First-principles data

formula	case	theory	remark	initial-state Ga 1s binding-energy shift (relative to its element's mean in the defect-free film) [eV]	initial-state Ga 1s binding-energy shift (relative to the same atom without the defect) [eV]
amorphous In-Ga-Zn oxide (In:Ga:Zn = 1:3:2)	Ga atom (bonded to 4 O; 3.91 Å from the defect) at an O vacancy (charge 0; the missing O was bonded to 2 Ga and 2 Zn; nearest metals Zn at 1.5 Å, Ga at 1.5 Å, Zn at 2.3 Å, Ga at 2.3 Å and Ga at 3.5 Å)	r²SCAN	not checked against measurements; a learned potential made the glass; with the core hole its sign may differ	-0.02	-0.12